Calculated properties

Task: estimate the r²SCAN+rVV10 result for a top Al atom (originally bonded to 3 F and 3 O) carrying 2 H (the surface has 2 F fewer) on fluorinated α-Al2O3(0001), with 10.2 F per nm² (in a rebuilt form of the surface, 1.37 nm² cell) (remark: a state may be metastable; the starting site has a lower form; the surface has many rebuilt forms, and lower ones may exist).
Answer: Al Bader charge 2.45 e, sum of the Bader charges of the ligands -1.55 e, outward shift of the Al atom -0.62 Å, shortest Al–surface bond length 1.77 Å and no. of Al-surface bonds left 2

Task: estimate the r²SCAN+rVV10 result for the added Al atom (originally bonded to 5 F) carrying 2 HCOO (the surface has 2 F fewer) on α-AlF$_{3}$(01$\bar{1}$2) carrying one AlF$_{3}$ adspecies (surface area of 1.92 nm² per cell).
Answer: Al Bader charge 2.63 e, sum of the Bader charges of the ligands -1.70 e, outward shift of the Al atom 0.57 Å, shortest Al–surface bond length 1.82 Å and no. of Al-surface bonds left 2